Computed values

Formula & Space group & Case & Method & Remark & Strain-induced change in total energy [meV atom⁻¹] \\
\hline
PtNi3Ge4 & Pmc21 & +4.5% uniaxial strain along [100] & DFT (LDA) & doubtful & 9.404 \\